Simulation summary

| Compound | Case | Functional | Remark | Result |
|---|---|---|---|---|
| single WS2 sheet placed on a single polar sheet of CuBiP2S6 | 2×2 cell on a 1×1 polar layer, mismatch taken up by the polar layer, as its dipole flips from pointing away from WS2 to pointing at it | r²SCAN+rVV10 | not checked against measurements | (E_final − E_initial)/A -1.36 meV/Å^2; change in the electrostatic potential jump across the slab (upper minus lower vacuum) 0.558 V; average ESP shift at WS2 sites relative to polar-layer sites 0.282 V |
| monolayer Bi2Se3 on a polar monolayer of α-In2Se3 | 1×1 on 1×1 cells, the polar layer strained to fit, as the polar layer's dipole switches from away from Bi2Se3 to toward it | r²SCAN+rVV10 | not checked against measurements | (E_final − E_initial)/A 1.01 meV/Å^2; Δ[E_CBM(Bi2Se3) − E_CBM(polar layer)] -1.323 eV; average ESP shift at Bi2Se3 sites relative to polar-layer sites 1.208 V |
| polar α-In2Se3-type monolayer Ga2Se3 covered with a monolayer of PtSe2 | 1×1 cell on a 1×1 polar layer, mismatch taken up by the polar layer, as its dipole flips from pointing away from PtSe2 to pointing at it | rev-vdW-DF2 | not checked against measurements | (E_final − E_initial)/A 1.98 meV/Å^2; change in the electrostatic potential jump across the slab (upper minus lower vacuum) 2.137 V; average ESP shift at PtSe2 sites relative to polar-layer sites 1.000 V |
| GaSe-like AlS monolayer supported by a monolayer of polar α-phase In2Se3 | 2×2 on √3×√3 cells, rotated by 30°, the polar layer strained to fit, as the polar layer's dipole switches from away from GaSe-type AlS to toward it | optB86b-vdW | not checked against measurements | (E_final − E_initial)/A 0.51 meV/Å^2; change in the electrostatic potential jump across the slab (upper minus lower vacuum) 2.213 V; change in the conduction band offset (GaSe-type AlS's edge minus the polar layer's) -1.056 eV; change in the mean electrostatic potential at GaSe-type AlS's atoms relative to the polar layer's 1.075 V |
| monolayer PtS2 on a polar monolayer of α-In2Se3 | 2×2 on √3×√3 cells, rotated by 30°, the polar layer strained to fit, as the polar layer's dipole switches from away from PtS2 to toward it | HSE06-D3(BJ) on r²SCAN+rVV10 geometries | not checked against measurements | (E_final − E_initial)/A 0.95 meV/Å^2; change in the electrostatic potential jump across the slab (upper minus lower vacuum) 2.709 V |
| single SnS2 sheet placed on a single polar sheet of CuInP2Se6 | √3×√3 on 1×1 cells, rotated by 30°, the polar layer strained to fit, as the polar layer's dipole switches from away from SnS2 to toward it | optB86b-vdW | not checked against measurements | (E_final − E_initial)/A -0.60 meV/Å^2; change in the electrostatic potential jump across the slab (upper minus lower vacuum) 0.566 V; change in valence band offset (SnS2 VBM minus polar-layer VBM) -0.250 eV; average ESP shift at SnS2 sites relative to polar-layer sites 0.251 V |
| monolayer H-MoTe2 on a polar monolayer of α-In2Se3 | 2×2 on √3×√3 cells, rotated by 30°, the polar layer strained to fit, as the polar layer's dipole switches from away from H-MoTe2 to toward it | optB86b-vdW | not checked against measurements; rough, as the gap is nearly or fully closed | (E_final − E_initial)/A 1.71 meV/Å^2; change in the conduction band offset (H-MoTe2's edge minus the polar layer's) -0.802 eV; change in the mean electrostatic potential at H-MoTe2's atoms relative to the polar layer's 0.783 V |
| polar α-In2Se3-type monolayer Ga2Se3 covered with a monolayer of MoSe2 | 2×2 on √3×√3 cells, rotated by 30°, the polar layer strained to fit, as the polar layer's dipole switches from away from MoSe2 to toward it | HSE06-D3(BJ) on r²SCAN+rVV10 geometries | not checked against measurements | (E_final − E_initial)/A 1.43 meV/Å^2; change in the electrostatic potential jump across the slab (upper minus lower vacuum) 2.522 V |
| single SnSe2 sheet placed on a single polar sheet of CuInP2Se6 | √3×√3 on 1×1 cells, rotated by 30°, the polar layer strained to fit, as the polar layer's dipole switches from away from SnSe2 to toward it | HSE06-D3(BJ) on r²SCAN+rVV10 geometries | not checked against measurements; probably too large, from the D3 term | (E_final − E_initial)/A -2.47 meV/Å^2 |
| polar α-In2Se3-type monolayer In2S3 covered with a monolayer of HfSe2 | 1×1 cell on a 1×1 polar layer, mismatch taken up by the polar layer, as its dipole flips from pointing away from HfSe2 to pointing at it | rev-vdW-DF2 | not checked against measurements; rough, as the gap is nearly or fully closed | (E_final − E_initial)/A 0.84 meV/Å^2; change in valence band offset (HfSe2 VBM minus polar-layer VBM) -1.415 eV; Δ[E_CBM(HfSe2) − E_CBM(polar layer)] -1.299 eV; average ESP shift at HfSe2 sites relative to polar-layer sites 1.372 V |
| single WS2 sheet placed on a single polar sheet of CuGaP2Se6 | 2×2 cell on a 1×1 polar layer, mismatch taken up by the polar layer, as its dipole flips from pointing away from WS2 to pointing at it | HSE06-D3(BJ) on r²SCAN+rVV10 geometries | not checked against measurements; probably too large, from the D3 term | (E_final − E_initial)/A -3.93 meV/Å^2 |
| single HfS2 sheet placed on a single polar sheet of CuInP2S6 | √3×√3 on 1×1 cells, rotated by 30°, the polar layer strained to fit, as the polar layer's dipole switches from away from HfS2 to toward it | r²SCAN+rVV10 | not checked against measurements | (E_final − E_initial)/A -2.12 meV/Å^2; change in the electrostatic potential jump across the slab (upper minus lower vacuum) 1.085 V; Δ[E_CBM(HfS2) − E_CBM(polar layer)] -0.603 eV; average ESP shift at HfS2 sites relative to polar-layer sites 0.593 V |
| single HfSe2 sheet placed on a single polar sheet of CuInP2Se6 | √3×√3 on 1×1 cells, rotated by 30°, the polar layer strained to fit, as the polar layer's dipole switches from away from HfSe2 to toward it | r²SCAN+rVV10 | not checked against measurements | (E_final − E_initial)/A -0.94 meV/Å^2; change in the electrostatic potential jump across the slab (upper minus lower vacuum) 0.710 V; change in valence band offset (HfSe2 VBM minus polar-layer VBM) -0.336 eV; Δ[E_CBM(HfSe2) − E_CBM(polar layer)] -0.358 eV; average ESP shift at HfSe2 sites relative to polar-layer sites 0.343 V |
| single GaS sheet placed on a single polar sheet of CuInP2S6 | √3×√3 on 1×1 cells, rotated by 30°, the polar layer strained to fit, as the polar layer's dipole switches from away from GaS to toward it | optB86b-vdW | not checked against measurements | (E_final − E_initial)/A -1.48 meV/Å^2; change in the electrostatic potential jump across the slab (upper minus lower vacuum) 0.900 V; average ESP shift at GaS sites relative to polar-layer sites 0.486 V |
| heterobilayer of MoS2 stacked on polar α-In2Se3 | √7×√7 on 2×2 cells, rotated by 19°, the polar layer strained to fit, as the polar layer's dipole switches from away from MoS2 to toward it | r²SCAN+rVV10 | not checked against measurements | (E_final − E_initial)/A 0.93 meV/Å^2; change in the electrostatic potential jump across the slab (upper minus lower vacuum) 2.416 V; Δ[E_CBM(MoS2) − E_CBM(polar layer)] -1.126 eV; average ESP shift at MoS2 sites relative to polar-layer sites 1.158 V |
| single MoSe2 sheet placed on a single polar sheet of CuBiP2Se6 | 2×2 cell on a 1×1 polar layer, mismatch taken up by the polar layer, as its dipole flips from pointing away from MoSe2 to pointing at it | rev-vdW-DF2 | not checked against measurements | (E_final − E_initial)/A -1.03 meV/Å^2; change in the electrostatic potential jump across the slab (upper minus lower vacuum) 0.644 V; average ESP shift at MoSe2 sites relative to polar-layer sites 0.343 V |
| polar α-In2Se3-type monolayer In2S3 covered with a monolayer of WSe2 | 2×2 on √3×√3 cells, rotated by 30°, the polar layer strained to fit, as the polar layer's dipole switches from away from WSe2 to toward it | rev-vdW-DF2 | not checked against measurements; rough, as the gap is nearly or fully closed | (E_final − E_initial)/A 1.33 meV/Å^2; average ESP shift at WSe2 sites relative to polar-layer sites 1.057 V |
| GaSe-like GaTe monolayer supported by a monolayer of polar α-phase In2Se3 | 1×1 on 1×1 cells, the polar layer strained to fit, as the polar layer's dipole switches from away from GaSe-type GaTe to toward it | HSE06-D3(BJ) on r²SCAN+rVV10 geometries | not checked against measurements | (E_final − E_initial)/A 2.07 meV/Å^2; change in the electrostatic potential jump across the slab (upper minus lower vacuum) 2.573 V |
| single WS2 sheet placed on a single polar sheet of CuInP2Se6 | 2×2 cell on a 1×1 polar layer, mismatch taken up by the polar layer, as its dipole flips from pointing away from WS2 to pointing at it | r²SCAN+rVV10 | not checked against measurements | (E_final − E_initial)/A -1.51 meV/Å^2; change in the electrostatic potential jump across the slab (upper minus lower vacuum) 0.746 V; change in valence band offset (WS2 VBM minus polar-layer VBM) -0.355 eV; Δ[E_CBM(WS2) − E_CBM(polar layer)] -0.400 eV; average ESP shift at WS2 sites relative to polar-layer sites 0.364 V |
| monolayer SnS2 on a polar monolayer of α-In2Se3-type Ga2S3 | 1×1 on 1×1 cells, the polar layer strained to fit, as the polar layer's dipole switches from away from SnS2 to toward it | optB86b-vdW | not checked against measurements | (E_final − E_initial)/A 0.68 meV/Å^2; change in the electrostatic potential jump across the slab (upper minus lower vacuum) 2.674 V; change in valence band offset (SnS2 VBM minus polar-layer VBM) -1.334 eV; Δ[E_CBM(SnS2) − E_CBM(polar layer)] -1.513 eV; average ESP shift at SnS2 sites relative to polar-layer sites 1.296 V |